Within PBE0@PBE, Hf2SnSiO8 in I-4m2, no. 119 (+1.5% isotropic strain within the (100) plane) is found to have a computed energy band gap of 5.74 eV.